When a-HfSiO₄ covered by crystalline Ta₃WC₄ is calculated with r²SCAN with HSE06 band edges (remark: a learned potential made the glass; doubtful), the p-type barrier height is 4.276 eV.
We ran r²SCAN with hybrid band edges on amorphous Hf2Sc2O7 on 4H-SiC (remark: a learned potential made the glass; this method failed a lab check: barrier for electrons) and found that its conduction band offset (insulator relative to the semiconductor) is 0.859 eV.
When Rh(111) on KCl(001) (rock salt structure) is calculated with r²SCAN+rVV10 (remark: this method failed a lab check: a work of adhesion's change between two substrates), the work of separation is 0.52 J/m2, the work of adhesion (capped at twice the metal surface energy) is 0.52 J/m2 and the contact angle is 143 degrees.
When a film of a-P₀.₇Sc₀.₃O₂.₂ on InGaP₂ is calculated with dielectric-dependent PBE0 (remark: a learned potential made the glass; this method failed its lab check), the calculated gate dielectric bandgap is 9.075 eV.